inward diffusion of F at the Si-terminated (10-11) facet of the hexagonal phase of MoSi2, 9.8 fluorine adatoms per square nanometer (7 per cell), all left on the surface but the most weakly bound, which moves from its best surface site to its best buried site no deeper than 2.15 Å by BEEF-vdW on rescaled rev-vdW-DF2 geometries (remark: not checked against measurements; metastable, as a structure with a displaced host atom lies lower; a whole plane shifted sideways, so it may depend on the slab's size; the saddle leads to a state with another adatom moved; not the effective barrier, as the route passes a lower minimum that would trap the atom) => energy of the saddle point relative to the starting site, without zero-point energy 4.09 eV
diffusion of N toward the bulk at the Al/Rh-terminated RhAl(110) surface, N areal density 1.3 nm⁻², from the energetically preferred site in the top 2.15 Å to that 2.15–4.3 Å below the surface by RPBE on rescaled rev-vdW-DF2 geometries (remark: not checked against measurements; not the effective barrier, as the route passes a lower minimum that would trap the atom) => energy of the saddle point relative to the starting site, without zero-point energy 1.05 eV
outward diffusion of C at the Al-terminated NiAl(100) surface, 1.5 C atoms/nm², from its most stable site up to 2.15 Å deep to that on the surface by r²SCAN+rVV10 on rescaled rev-vdW-DF2 geometries (remark: not checked against measurements; a host atom moved far off its site; metastable, as a structure with a displaced host atom lies lower; a lower minimum on the inner side makes the barrier from there higher; the saddle leads to a state with a displaced host atom; not the effective barrier, as the route passes a lower minimum that would trap the atom) => energy of the saddle point relative to the starting site, without zero-point energy 0.00 eV
P diffusion in tetragonal WSi2 from the subsurface toward the Si-terminated (112) facet, 1.2 P atoms/nm², from the lowest-energy site at a depth of 2.15–4.3 Å to the lowest-energy site within 2.15 Å below the surface by rev-vdW-DF2 (remark: not checked against measurements; metastable, as a structure with a displaced host atom lies over 1 eV lower; the saddle leads to a state with a displaced host atom; not the effective barrier, as the route passes a lower minimum that would trap the atom) => energy of the saddle point relative to the starting site, without zero-point energy 0.00 eV
diffusion of subsurface O toward the Si-terminated NbSi2(10-12) surface, 1.0 O atoms/nm², from the lowest-energy site at a depth of 2.15–4.3 Å to the lowest-energy site within 2.15 Å below the surface by RPBE on rescaled rev-vdW-DF2 geometries (remark: not checked against measurements; a lower route may have been missed; not the effective barrier, as the route passes a lower minimum that would trap the atom) => energy of the saddle point relative to the starting site, without zero-point energy 0.60 eV
diffusion of subsurface O toward the Al-terminated Al3Ta(110) surface, 4.3 oxygen adatoms per square nanometer (3 per cell), all left on the surface but the most weakly bound, which reaches its best buried site no deeper than 2.15 Å from its best site 2.15 to 5 Å down by BEEF-vdW on rescaled rev-vdW-DF2 geometries (remark: not checked against measurements; not the effective barrier, as the route passes a lower minimum that would trap the atom) => energy of the saddle point relative to the starting site, without zero-point energy 0.36 eV
C penetration into Ru(10-11), C areal density 1.5 nm⁻², from the energetically preferred site in the top 2.15 Å to that 2.15–4.3 Å below the surface by BEEF-vdW on rescaled rev-vdW-DF2 geometries (remark: not checked against measurements; not the effective barrier, as the route passes a lower minimum that would trap the atom) => energy of the saddle point relative to the starting site, without zero-point energy 1.89 eV
diffusion of O toward the bulk at the Co/Si-terminated CoSi2(110) surface, most weakly bound atom of a 4.9 atoms/nm² O adlayer (4 per cell), the rest remaining adsorbed, from its most stable subsurface site within 2.15 Å of the surface to its most stable site at a depth of 2.15–4.3 Å by rev-vdW-DF2 (remark: not checked against measurements; a whole plane shifted sideways, so it may depend on the slab's size; not the effective barrier, as the route passes a lower minimum that would trap the atom) => energy of the saddle point relative to the starting site, without zero-point energy 0.61 eV